First-principles data

formula  system  functional  remark  log10[k(250 °C)/s⁻¹] for the adsorbed precursor state reacting
bare W(110) slab  reaction Mo(NtBu)2(NMe2)2 → Mo(NtBu)2(NMe2)* + NMe2* (Mo(NtBu)2(NMe2)2 = bis(tert-butylimido)bis(dimethylamido)molybdenum) at a full inhibitor layer of pyridine (bound by pyridine → C5H4N* + ½ H2; 4.7 per nm²), less one molecule per cell,, in-plane cell area 1.48 nm², pressure of the gas 10 Pa  transition-state theory on rev-vdW-DF2//r2SCAN+rVV10  not checked against measurements; from a constrained structure, not a true saddle; with estimated vibrations  -20.4